a shorted capacitor of polar (Pca21) Hf0.5Zr0.5O2 (001) between Ir(110) electrodes, 8 cation planes thick, ordered alloy, fcc Ir strained to fit the film, abrupt single-domain model, polarization counted from cubic fluorite, polarized from bottom to top, with one O vacancy in the outermost layer at the top interface, one per 79 Å², neutral cell by r2SCAN+rVV10 (remark: not checked against measurements) -> number of electrons that the defect gives the bottom electrode's own atoms (Bader) 0.00, number of electrons that the defect gives the top electrode's own atoms (Bader) 0.91
a shorted capacitor of polar (Pca21) Hf0.5Zr0.5O2 (001) between RuAl(110) electrodes, 8 cation planes thick, ordered alloy, CsCl-type RuAl strained to fit the film, abrupt single-domain model, polarization counted from cubic fluorite, polarized from bottom to top, with one O moved from the film's outermost layer into the electrode at the bottom interface, one per 79 Å², neutral cell by r2SCAN+rVV10 (remark: not checked against measurements) -> number of electrons that the defect gives the bottom electrode's own atoms (Bader) -0.58, number of electrons that the defect gives the top electrode's own atoms (Bader) 0.21, Bader charge of the moved O -1.42 e, depth of the moved O past the electrode's first metal plane 0.88 Å
a shorted capacitor of polar (Pca21) Hf0.5Zr0.5O2 (001) between O-ended RuO2(100) electrodes, 8 cation planes thick, ordered alloy, rutile RuO2 strained to fit the film, abrupt single-domain model, polarization counted from cubic fluorite, polarized from bottom to top, with one O moved from the film's outermost layer into the electrode at the top interface, one per 79 Å², neutral cell by r2SCAN+rVV10 (remark: not checked against measurements; the moved atom left the layer that it was put in; the defect is spread over several sites; the film became distorted at an interface) -> number of electrons that the defect gives the bottom electrode's own atoms (Bader) 0.06, number of electrons that the defect gives the top electrode's own atoms (Bader) -0.13, Bader charge of the moved O -0.87 e, depth of the moved O past the electrode's first metal plane -0.35 Å
polar orthorhombic Hf₀.₅Zr₀.₅O₂(001) thin film (space group Pca2_1) with cobalt-terminated CoSi₂(001) top and bottom electrodes shorted together, 8 cation planes thick, ordered alloy, fluorite-type CoSi2 strained to fit the film, abrupt single-domain model, polarization counted from cubic fluorite, polarized from bottom to top, with one O moved from the film's outermost layer into the electrode at the bottom interface, one per 53 Å², neutral cell by r2SCAN+rVV10 (remark: not checked against measurements; the electrode is strained by up to 5.1%) -> number of electrons that the defect gives the bottom electrode's own atoms (Bader) -0.96, number of electrons that the defect gives the top electrode's own atoms (Bader) 0.25, Bader charge of the moved O -1.54 e, depth of the moved O past the electrode's first metal plane 1.12 Å